Simulation summary

At the rev-vdW-DF2 level, θ-CuAl₂(001) slab with Al termination and a CH₃CH(CH₂)CH₃ adsorbate layer (slab cell with a surface area of 1.46 nm²) (remark: not checked against measurements; the surface itself rearranges; at best metastable in rev-vdW-DF2; may be far too high, as forms that rebuild the surface were set aside) shows a mean formation energy per adsorbate (6.2 per nm², against CH4(g) and H2(g)) of 2.86 eV. At the RPBE//r2SCAN+rVV10 level, the reaction GaH(g) + NH2* → NH(GaH2)* (insertion in a surface bond) at a surface Al atom on otherwise H-covered AlN(0001) (H on three top atoms in four, a neighbouring Al bears H, 1.00 nm² cell) (remark: not checked against measurements; the surface rearranged as it relaxed) shows an adsorption energy before reaction (negative if bound) of -1.98 eV and a reaction energy (from the separated reactants to the product) of -1.34 eV.